| Compound | Case | Method | Nuclear quadrupole coupling constant of ¹¹B [MHz] | Spin density integrated over the atom's Voronoi cell [electrons] | s contribution to the site's PAW-sphere spin magnetisation [electrons] | PAW-sphere p spin population of the atom [electrons] |
|---|---|---|---|---|---|---|
| zinc-blende boron nitride | beryllium on the boron site adjacent to carbon on the nitrogen site (BeB–CN), charge -1, spin 1/2, about C3v symmetry, nucleus: B with 4 N at 1.55 to 1.57 Å, 3.83 Å from the atom with the most spin, mean of 3 alike | HSE06 | -0.18 | 0.005 | 0.001 | 0.003 |